{"compound": "Si(110) covered by cubic ZnS(110), fit 2", "observed": "the interface of Si with ZnS: valence band offset = 1.7 eV (in size, (001) face, Si(001) substrate)", "method": "HSE06", "remark": "this method missed its lab check", "valence offset (film less substrate) [eV]": -1.81, "conduction offset (film less substrate) [eV]": 0.46}
{"compound": "PdGa(111) deposited on Y2SiO5(10-1)", "method": "r²SCAN+rVV10 with HSE06 band edges", "remark": "this method failed a lab check: a barrier's change between two metals on one substrate", "electron barrier [eV]": 2.07, "hole barrier [eV]": 4.49}
{"compound": "Nb(110) in contact with KBr(001)", "method": "r²SCAN+rVV10", "remark": "this method failed a lab check: a work of adhesion's change between two substrates", "work of separation [J/m²]": 0.46, "work of adhesion (at most twice the metal's surface energy) [J/m²]": 0.46, "contact angle [degrees]": 145}
{"compound": "PbBrF(001) covered by SrHfO3(010)", "method": "r²SCAN+rVV10 with HSE06 band edges", "valence offset (film less substrate) [eV]": 1.49}
{"compound": "Cl in an interfacial interstitial site of the Si-on-Si0.75Ge0.25(001) heterostructure", "system": "areal density 1.66 × 10¹⁴ cm⁻²", "method": "r2SCAN", "remark": "the alloy is an ordered stand-in", "energy relative to the main interface site (as an interstitial, in the interior of Si0.75Ge0.25) [eV]": 0.05, "energy relative to the main interface site (as an interstitial, in the interface) [eV]": 0.00, "energy relative to the main interface site (as an interstitial, in the interior of Si) [eV]": 0.03}
{"compound": "Ir on top of AlP(110)", "method": "r2SCAN", "interface energy [J/m²]": 0.00}
{"compound": "Fm-3m Cs2GeF6(111) on 6H SiC(0001)B", "method": "r²SCAN+rVV10 with HSE06 band edges", "valence offset (film less substrate) [eV]": -6.73, "conduction offset (film less substrate) [eV]": -0.85}
{"compound": "In(101) in contact with 4H-type SiC(11−20)", "method": "r²SCAN+rVV10", "spacing [Å]": 2.36}
{"compound": "Be replacing Al or Ga at the interface of Al0.5Ga0.5As grown on GaAs(001)", "system": "areal density 1.56 × 10¹⁴ cm⁻²", "method": "r2SCAN", "energy relative to the main interface site (in place of Ga, in the interior of GaAs) [eV]": -0.03, "energy relative to the main interface site (in place of Ga, in the eighth atomic layer of GaAs) [eV]": -0.03, "energy relative to the main interface site (in place of Ga, in the fourth atomic layer of GaAs) [eV]": 0.00, "energy relative to the main interface site (in place of Ga, in the second atomic layer of GaAs) [eV]": 0.04, "energy relative to the main interface site (in place of Ga, in the first atomic layer of Al0.5Ga0.5As) [eV]": 0.08, "energy relative to the main interface site (in place of Al, in the first atomic layer of Al0.5Ga0.5As) [eV]": 0.06}
{"compound": "Ga0.8Zr0.2O0.97N0.42/4H-SiC stack", "method": "r2SCAN", "remark": "a learned potential made the glass", "insulator density [g/cm³]": 5.062, "insulator's optical permittivity": 4.237}
{"compound": "Nb6C5(11-1)/cubic HfO2(111)", "method": "r²SCAN+rVV10", "shortest distance across [Å]": 2.09, "interface dipole [eV]": -0.23}
{"compound": "NiTe2(0001)/BaMg2P2(0001)", "method": "r²SCAN+rVV10", "remark": "this method failed a lab check: work of separation", "work of separation [J/m²]": 0.59}
{"compound": "Al0.125Ga0.875Sb/In0.8125Al0.1875As0.75Sb0.25 on GaSb(001)", "method": "HSE06 + spin-orbit coupling", "electron barrier from the first layer into the second [eV]": -0.699, "hole barrier from the first layer into the second [eV]": 0.416, "computed first layer's gap [eV]": 0.716, "computed second layer's gap [eV]": 0.434}
{"compound": "1L-MoTe2/1L-GeH", "method": "HSE06 with r²SCAN's spin-orbit shift", "computed lower sheet's gap [eV]": 1.952, "computed upper sheet's gap [eV]": 1.367}
{"compound": "Fm-3m TiN(100) on I4/mmm Ba4As2O(001)", "method": "r²SCAN+rVV10 with HSE06 band edges", "remark": "this method failed a lab check: a barrier's change between two metals on one substrate", "electron barrier [eV]": -0.19, "hole barrier [eV]": 1.32}
{"compound": "Nb(110) on Ti2N(101) (anti-rutile structure)", "method": "r²SCAN+rVV10", "work of separation [J/m²]": 3.58, "work of adhesion (at most twice the metal's surface energy) [J/m²]": 3.58, "contact angle [degrees]": 64, "spacing [Å]": 1.89}